Simulation summary

| Crystal | Space group | Case | Theory | Remark | Surface energy [J m⁻²] | experiment |
|---|---|---|---|---|---|---|
| orthorhombic NiPdGe2 | Pmc21, no. 26 | (010) slab, 6.0-Å-thick slab | optB88-vdW | doubtful: it includes the strain energy of another functional's geometry | 1.55 | - |
| rhombohedral AlInCdO4 | R3m, no. 160 | (11-20) slab, 8.4-Å-thick slab | DFT-PBEsol | doubtful: it includes the strain energy of another functional's geometry | 0.96 | - |
| rock-salt hafnium mononitride | Fm-3m, no. 225 | (001) slab, 9.0-Å-thick slab | DFT-PBE | doubtful: it includes the strain energy of another functional's geometry | 1.45 | - |
| corundum-type lutetium(III) sulfide | - | (0001) slab, 6.0-Å-thick slab | DFT-PBEsol | - | 1.02 | - |
| C54 titanium disilicide | - | (010) slab, 8.3-Å-thick slab | DFT-PBE | - | 1.86 | - |
| hexagonal copper monoselenide (CuSe) | P63/mmc, no. 194 | (10-10) slab, 6.7-Å-thick slab | SevenNet-0 (machine-learned potential) | - | 0.25 | - |
| HfZrO4 | I41/a | (110) surface, 5.4 Å film | DFT-PBEsol | - | 1.77 | - |
| tetragonal SnInCu2Au2 | I4mm, no. 107 | (100) slab, 8.0-Å-thick slab | DFT (LDA) | doubtful: it includes the strain energy of another functional's geometry | 1.14 | - |
| LaAl2Pb2 | P-3m1 | (10-11) surface, 10.9 Å film | SevenNet-0 (machine-learned potential) | - | 0.55 | - |
| rhombohedral ordered In0.5Ga0.5N | R3m, no. 160 | (11-20) slab, 10.2-Å-thick slab | vdW-DF-cx | doubtful: it includes the strain energy of another functional's geometry | 1.54 | - |
| rhombohedral CdBeSSe | R3m, no. 160 | (11-20) slab, 3.9-Å-thick slab | PBE+D3(BJ) | doubtful: it includes the strain energy of another functional's geometry | 0.58 | - |
| Pb5S2Se2Te | R-3m | (11-20) surface, 4.3 Å film | MACE-MPA-0 (machine-learned potential) | - | 0.15 | - |
| cubic cobalt (Co) | Fm-3m, no. 225 | (111) slab, 6.1-Å-thick slab | SevenNet-l3i5 (machine-learned potential) | - | 2.14 | Co (Fm-3m): mean surface energy = 1.95 J/m² (solid-vapour, near melting point) |
| PtPdGeSi | Pmn21 | (100) surface, 5.4 Å film | MACE-MPA-0 (machine-learned potential) | - | 1.21 | - |
| In4Te3 | R-3m | (10-11) surface, 7.4 Å film | DFT (LDA) | doubtful: it includes the strain energy of another functional's geometry | 0.48 | - |
| CoCuGa3 | P3m1 | (11-20) surface, 6.2 Å film | DFT-PBE | - | 1.11 | - |
| tetragonal SnPb2Se2Te | I4/mmm, no. 139 | (110) slab, 12.2-Å-thick slab | DFT (LDA) | - | 0.31 | - |
| Zn2SeTe | R3m | (11-20) surface, 4.1 Å film | DFT-PBEsol | - | 0.27 | - |
| tetragonal ordered Ba0.5Sr0.5ZrO3 | I-42m, no. 121 | (100) slab, 8.7-Å-thick slab | SevenNet-0 (machine-learned potential) | - | 1.03 | - |
| InGa2Sb3 | P3m1 | (11-20) surface, 4.4 Å film | PET-OMat-S (machine-learned potential) | - | 0.33 | - |
| orthorhombic VRuO4 | Cmmm, no. 65 | (010) slab, 13.1-Å-thick slab | PET-MAD-S 1.6 (machine-learned potential) | - | 0.67 | - |
| trigonal ordered GaP0.5As0.5 | P3m1, no. 156 | (11-20) slab, 5.9-Å-thick slab | PET-MAD-S 1.6 (machine-learned potential) | - | 0.72 | - |
| hexagonal IrMn3 | P63/mmc, no. 194 | (0001) slab, 4.0-Å-thick slab | DFT-PBE | doubtful: it includes the strain energy of another functional's geometry | 2.62 | - |
| MnP-type iridium monosilicide | Pnma, no. 62 | (100) slab, 8.3-Å-thick slab | DFT-PBEsol | - | 2.85 | - |
| cubic Al2Pd | Fm-3m, no. 225 | (311) slab, 3.6-Å-thick slab | DFT-PBEsol | - | 1.67 | - |
| β-silicon nitride | P63/m, no. 176 | (0001) slab, 7.3-Å-thick slab | SevenNet-0+D3(BJ) (machine-learned potential) | - | 3.04 | Si3N4 (phase not stated): mean surface energy = 1.8 J/m² (powder, clean, not oxidised) |
| MgLiSn | F-43m | (110) surface, 6.7 Å film | AM05 | - | 0.56 | - |
| orthorhombic NiCoRuSi6 | Imm2, no. 44 | (100) slab, 7.6-Å-thick slab | DFT-PBE | - | 1.45 | - |
| orthorhombic ordered In0.5Ga0.5As0.5P0.5 | Pmc21, no. 26 | (010) slab, 21.5-Å-thick slab | AM05 | doubtful: it includes the strain energy of another functional's geometry | 0.53 | - |
| monoclinic Ga3PAsSb | Cm, no. 8 | (010) slab, 8.2-Å-thick slab | r2SCAN+D3(BJ) | doubtful: it includes the strain energy of another functional's geometry | 0.78 | - |
| CsCl-type GaIr | - | (110) slab, 10.8-Å-thick slab | DFT (LDA) | - | 1.44 | - |
| trigonal FeLiSSe | P3m1, no. 156 | (11-20) slab, 3.5-Å-thick slab | DFT-PBEsol | doubtful: it includes the strain energy of another functional's geometry | 0.16 | - |